[BEEF-vdW on rev-vdW-DF2 geometries] bare Ag(111), ordered monolayer of the thiol C6HF5S (R-SH → RS* + ½ H2, R = pentafluorophenyl), 3.97 molecules per nm², 2 per cell (remark: this kind of calculation missed its lab check; without the metal adatoms that real thiolates bind; such changes were mostly too negative): Φ_coated − Φ_uncoated = 1.31 eV
[BEEF-vdW on rev-vdW-DF2 geometries] (111) face of bare rhodium, ordered monolayer of the thiol C7H8S (R-SH → RS* + ½ H2, R = benzyl), molecular coverage 4.6 nm⁻², 2 per periodic cell (remark: this kind of calculation missed its lab check; such changes were mostly too negative): Φ_coated − Φ_uncoated = -1.44 eV